Formula, Symmetry, System, Method, Remark, Result
LaNi2B2C, I4/mmm, "neutral La vacancy, 30-atom cell, from the pure elements", LAK, doubtful: it includes the strain energy of another functional's geometry, defect formation enthalpy ΔH_f 3.45 eV
IrCoSi2, P21, -, PBE, -, bulk modulus B_0 237 GPa
Sn3S5Se, -, two-dimensional crystal, HSE06@PBE, -, calculated E_g 2.22 eV
NbSiC2, P6_3mc, "(11-20) facet, thickness t = 6.4 Å", r2SCAN, doubtful: it includes the strain energy of another functional's geometry, surface energy γ 1.62 J/m²